| compound | space group | functional | remark | alloy formation enthalpy from the I4/mmm parent compounds Pd4Ni and Pd4Pt [meV/atom] |
|---|---|---|---|---|
| intermetallic Pd8NiPt | #65 | optB86b-vdW+SOC | doubtful: it includes the strain energy of another functional's geometry | -0.454 |